We ran r²SCAN on Ni$_{2}$Pd$_{3}$Pt$_{2}$ in #12 and found that its ρλ product along the least favorable axis is 13.3 ×10⁻¹⁶ Ω m² and its spin polarization of the current is 32 %.
We ran GW (G0W0@r2SCAN) on Pb4Zr3TiO12 in I4mm and found that its calculated energy band gap is 3.78 eV.